Crystal  Space group  Case  Method  Result
Ge5Se6  C2/m  (001)-oriented surface, top layer half a plane of Ge, then 3 Se  r2SCAN meta-GGA  outer atoms move out from slab middle (Ge) -0.22 Å
perovskite CrO3Pu  -  (100)-oriented surface, top layer 2 O, then Pu  r2SCAN meta-GGA  outer atoms move out from slab middle (O) -0.19 Å
PtY2  Pnma  (001)-oriented surface, top layer Y, then Pt  r2SCAN meta-GGA  outer atoms move out from slab middle (Y) -0.01 Å
NY3Zn  Pm-3m  (110)-oriented surface, top layer half a plane of Y, then YZnN  r2SCAN meta-GGA  outer atoms move out from slab middle (Y) -0.50 Å